First-principles data

| compound | symmetry | case | functional | remark | result | experimental value |
|---|---|---|---|---|---|---|
| clean tungsten (110) surface | - | reaction MoCp2H2 → C10H11Mo* + H* (by C-H scission; MoCp2H2 = bis(cyclopentadienyl)dihydridomolybdenum) at a full inhibitor layer of bis(dimethylamino)dimethylsilane (bound by SiMe2(NMe2)2 → SiC4H12N* + C2H6N*; 1.3 per nm²), lateral cell area: 1.48 nm² | optB88-vdW//r2SCAN+rVV10 | not checked against measurements; other bonds change too; the inhibitors move aside, over an unknown barrier | energy of the adsorbed products relative to the separated reactants -0.39 eV | - |
| gallium zinc oxide (amorphous, 1 Ga per 2 Zn) | - | O atom (bonded to 2 Ga and 1 Zn; 3.09 Å from the defect) at an O vacancy (charge +2; the missing O was bonded to 1 Ga and 2 Zn; nearest metals Zn at 2.5 Å, Zn at 2.5 Å, Ga at 2.9 Å, Ga at 3.1 Å and Ga at 3.4 Å) | DFT-r2SCAN | not checked against measurements; a learned potential made the glass; includes a lasting rearrangement of the glass; without the cell's charged background, about 0.2 eV higher per unit of positive charge; with the core hole its sign may differ | initial-state O 1s core-level binding energy shift relative to the O average in the defect-free film -0.19 eV; defect-induced initial-state shift in the O 1s binding energy of the same atom 0.03 eV | - |
| gas-phase dissociation ZnEtPh⁻ → ZnPh⁻ + C2H5 | - | - | ωB97M-V//ωB97X-D3(BJ) | not checked against measurements; the ion is at best metastable | 0 K dissociation energy 1.44 eV | - |
| amorphous In-Zn oxide (In:Zn = 1:5) | - | Zn atom (bonded to 4 O; 3.10 Å from the defect) at interstitial H (charge -1; as a hydroxyl; nearest metals Zn at 2.4 Å, Zn at 2.4 Å, Zn at 2.6 Å, Zn at 2.8 Å and Zn at 2.9 Å) | HSE06 on r2SCAN geometries | such values missed their lab check; a learned potential made the glass; it may ionize in a larger cell; metals trap two of the electrons, and in HSE06 such forms are almost never as stable as charge +1; includes a lasting rearrangement of the glass | ⁶⁷Zn quadrupole coupling constant (C_Q) 17.9 MHz | - |
| α-quartz SiO2(0001) with 9.7 geminal silanols per nm² | - | N atom (in C12H31N4W; bonded to C and W; N-C 1.45 Å, N-W 1.76 Å) of reacted W(NtBu)2(NMe2)2 (turned into C12H31N4W (with H from the slab, on O)), coverage 0.70 per nm² | r2SCAN on r2SCAN+rVV10 geometries | other products may be lower | initial-state Bader charge of N (no core hole) -1.18 e; QTAIM charge of N in the presence of the core hole, including the hole's charge -1.08 e; core-hole-induced increase in the adsorbate's Bader electron count (overestimates CT) 0.11 | - |
| diamond cubic Si | Fd-3m | S on Si's site, in its lowest form at each charge | DD-r2SCAN | - | (+/0) donor level above the valence band 0.83 eV; pressure coefficient of the (+1/0) transition level relative to the valence band maximum -7 meV/GPa; shift per unit pressure of the (+1/0) trap depth measured from the conduction band edge, E_C − E_T -10 meV/GPa | Si (Fd-3m): defect level below the conduction band 0.6116 eV (for S, donor, singly ionized S, optical) |
| unsupported (112) nanosheet comprising 8 cationic layers of t-HfO2 (P42/nmc) | - | (a, b, c) = (3.6, 3.6, 5.2) Å for indexing, 2:1 Cl-for-O exchange on both faces, 1 O replaced per face per 36 Å² cell | r2SCAN+rVV10 | not checked against measurements; it may have no barrier to the lower form; only metastable | Δd_1,2/d_bulk (cation layers counted from the surface, average of both surfaces) -6.9 %; Δd_2,3/d_bulk (cation layers counted from the surface, average of both surfaces) 2.5 %; Δd_3,4/d_bulk (cation layers counted from the surface, average of both surfaces) 0.7 %; Δd_4,5/d_bulk (cation layers counted from the surface, average of both surfaces) -0.8 % | - |
| MoO2I adsorbed on C-precovered Mo(110) with 8.9 C atoms per nm² | - | simulation cell of 1.12 nm² in the surface plane | rev-vdW-DF2 | this method missed its lab check on clean surfaces; the surface itself rearranges; the layer rearranges into a higher form than its reference, and a lower one may exist; a bond is so stretched that an adsorbate may be little more than its pieces; an adsorbed state may be short-lived; the layer has a lower arrangement that the search missed; may include a further rebuilding of the surface | change in E_ads with respect to the pristine surface (positive = less strongly bound) -0.02 eV | - |
| Al(CH3)Cl2 on Cu(111) | - | - | rev-vdW-DF2 | this method missed its lab check | adsorption energy ΔE_ads (exothermic negative) -1.21 eV; formation energy referenced to solid Al and gas-phase CH4, HCl and H2 -2.74 eV | - |
| an extra Cu atom in phosphosilicate glass with one P to eight Si | - | charge 0, mean over cells' lowest sites | HSE06 on r2SCAN geometries | not checked against measurements; the glass is a bond-switching model | insertion energy relative to an isolated Cu atom -0.26 eV | - |
| gallium zinc oxide (amorphous, 1 Ga per 5 Zn) | - | Zn atom (bonded to 4 O at 1.91 to 2.02 Å) (the 2nd highest in coupling of 3 such), melt-quench model no. 1, without defects | LAK on r2SCAN geometries | such values missed their lab check; a learned potential made the glass | ⁶⁷Zn quadrupole coupling constant (C_Q) 24.0 MHz | - |
| polar o-ZrO2 with 12.5% of the cations replaced by Sn | - | fully relaxed, single Zr28Sn4O64 SQS | DFT (LDA) | not checked against measurements | ⟨ε_∞⟩ 5.45 | - |
| otherwise clean Ge(001)-2×1 with an in-plane strain of −1.5% | - | reaction SiH2* → SiH* + H* (decomposition of an adsorbed fragment; the group's H moves to a surface Ge atom that is two bonds from its site) bridging the two atoms of one dimer (Ge and Ge), 2.48 nm² slab cell | HSE06-D3(BJ)//r2SCAN+rVV10 | not checked against measurements | E_rxn 0.33 eV | - |
| gaseous NCO⁻ | - | singlet, anion of: the neutral radical of the isocyanato ligand | ωB97X-D3(BJ) | - | harmonic normal-mode frequency no. 1 of 4 counted from the lowest 656 1/cm; harmonic normal-mode frequency no. 2 of 4 counted from the lowest 656 1/cm; harmonic normal-mode frequency no. 3 of 4 counted from the lowest 1272 1/cm; harmonic normal-mode frequency no. 4 of 4 counted from the lowest 2229 1/cm | - |
| process ZrCl3(OCH2CF3)(g) + e⁻ → ZrCl2(OCH2CF3)⁺(g, rearranged) + Cl(g) + 2e⁻ | - | - | ωB97M-V//ωB97X-D3(BJ) | not checked against measurements | thermodynamic threshold (T = 0 K) 11.79 eV | - |
| the gas-phase dissociative ionization e⁻ + TaClBr4 → TaBr4 + Cl⁺ + 2 e⁻ | - | - | ωB97M-V//ωB97X-D3(BJ) | not checked against measurements | thermodynamic threshold (T = 0 K) 16.39 eV | - |
| indium zinc oxide (amorphous, 1 In per 3 Zn) | - | Zn atom (bonded to 4 O at 1.89 to 2.06 Å), melt-quench model no. 1, without defects | HSE06 on r2SCAN geometries | such values missed their lab check; a learned potential made the glass | ⁶⁷Zn quadrupole coupling constant (C_Q) 34.6 MHz | - |
| CH4 on clean Ta(110) | - | non-dissociative adsorption, θ = 0.81 nm⁻² | r2SCAN+rVV10 | - | shortest adsorbate-surface H(ads)···Ta(surf) contact (non-bonded) 3.32 Å; largest change in carbon-hydrogen bond length on adsorption 0.003 Å | - |
| amorphous 1:1:2 indium-gallium-zinc oxide | - | O atom (bonded to 1 In and 3 Zn; 3.03 Å from the defect) at an O vacancy holding one H (charge +1; as H on metal; the missing O was bonded to 1 In, 1 Ga and 2 Zn; nearest metals Zn at 1.9 Å, Ga at 1.9 Å, In at 2.2 Å, Zn at 2.4 Å and In at 3.4 Å) | DFT-r2SCAN | not checked against measurements; a learned potential made the glass; without the cell's charged background, about 0.2 eV higher per unit of positive charge; with the core hole its sign may differ | initial-state O 1s core-level binding energy shift relative to the O average in the defect-free film -0.23 eV; defect-induced initial-state shift in the O 1s binding energy of the same atom -0.05 eV | - |
| cubic BP | - | Hf at the B position (Hf_B), charge state +1, Hf relaxed off-center | DFT-HSE06 | from a small supercell, whose images affect the defect strongly | minimum principal value of the onsite force-constant tensor Φ_ii of the hafnium atom 9.9 eV/Å²; intermediate principal on-site spring constant k_mid of hafnium 31.5 eV/Å²; on-site spring constant k_max of hafnium in the direction of greatest stiffness 31.5 eV/Å² | - |
| isolated neutral Mo–Sn atom pair | - | lowest electronic state found, relative to the separated-atom limit | scalar-relativistic PBE0 | not checked against measurements | two-body interaction energy at 1.4 Å separation 47.42 eV; two-body interaction energy at 1.5 Å separation 31.75 eV; two-body interaction energy at 1.6 Å separation 20.42 eV; two-body interaction energy at 1.8 Å separation 7.741 eV; two-body interaction energy at 2 Å separation 2.133 eV; two-body interaction energy at 2.2 Å separation -0.176 eV | - |
| interstitial O in a stack of amorphous Al2O3 between TaN(001) electrodes | - | 2.9 Å inside the electrode from interface 1, 8.0×10¹³ per cm² | DFT-HSE06 | one site in one model; the defect moves or rebonds away from this site | Q_Bader(O) -1.37 e | - |
| gaseous GeFCl2 | - | name: dichlorofluorogermyl radical | r2SCAN-D4//ωB97X-D3(BJ) | not checked against measurements | vertical ionisation energy (VIE) 10.09 eV; adiabatic ionisation energy 8.99 eV; electron affinity at the fixed neutral geometry 2.77 eV; electron affinity E(optimized neutral) − E(optimized anion) 3.69 eV; first VDE of the corresponding monoanion 4.28 eV | - |
| (Ca, Ti)-codoped w-AlN with Ca on 16.7% and Ti on 16.7% of cation sites | - | film orientation (0001), +3% biaxial strain, Al32Ca8Ti8N48 simulation cell, one quasi-random structure | r2SCAN+rVV10 | this method missed its lab check | optical dielectric constant normal to the c-axis 5.24; ε_∞,∥ 5.45 | - |
| perovskite modification of BaTiO3 | - | (110) film clamped to the lattice of SrRuO3, space group Amm2 | DD-PBE0 on r2SCAN+rVV10 geometries | not checked against measurements | calculated band gap 3.50 eV | - |
| (Sc, P) co-doped anatase TiO2 (1 Sc_Ti + 1 P_Ti in 8 f.u.) | - | most stable arrangement identified, cell fully relaxed at 0 GPa | r2SCAN+rVV10 | this method missed its lab check; these methods wrongly put other TiO2 phases below rutile | relative energy (rutile = 0) -34.8 meV per formula unit | - |
| bare TiN(100) | - | butanal adsorbed, 1.16 nm² cell, gas at 10 Pa | transition-state theory on r2SCAN+rVV10 | not checked against measurements | log₁₀ of the equilibrium fractional surface coverage of the undissociated molecule at 250 °C, reactions excluded -0.1 | - |
| gas-phase oxidative addition CoCp(CO) + Si2H6 → Co(SiH3)2Cp(CO) | - | - | PW6B95-D3(BJ)//ωB97X-D3(BJ) | the same calculation in ωB97M-V missed its lab check on transition metals' reaction enthalpies | molar reaction enthalpy Δ_rH at T = 298 K -101.1 kJ/mol | - |
| gas-phase dissociative electron attachment e⁻ + CoCp(OH2) → Co(OH2)⁻ (as loosely held pieces) + Cp | - | - | PBE0-D3(BJ)//ωB97X-D3(BJ) | not checked against measurements | thermodynamic threshold (T = 0 K) 2.34 eV | - |
| gaseous Bi(NH2)2 | - | name: diamidobismuth | CCSD(T)//ωB97X-D3(BJ) | not checked against measurements | vertical ionisation energy (VIE) 6.85 eV; adiabatic ionisation energy 6.56 eV; electron affinity at the fixed neutral geometry 0.62 eV; electron affinity E(optimized neutral) − E(optimized anion) 1.16 eV; first VDE of the corresponding monoanion 1.27 eV | - |
| aqueous [Ni(NH3)(H2O)5]²⁺ | - | octahedral, triplet | ωB97M-V/SMD//B3LYP-D4 with no outer waters | - | HOMO energy level (E_HOMO) -10.551 eV; LUMO level (possibly a diffuse orbital) 0.406 eV; continuum solvation energy -894.4 kJ/mol; dipole moment μ about the centre of mass 5.59 D | - |
| gaseous tris(acetylacetonato)gallium (Ga(acac)3) | - | Ga atom (bonded to 6 O), molecule in isolation | RPBE ΔSCF on r2SCAN+rVV10 geometries | its lab check passed, but lacked some of these elements; its calibration, in a metal, may not carry over | Ga 2p3/2 BE (vs. E_vac, one-point calibration to experiment) 1122.35 eV | - |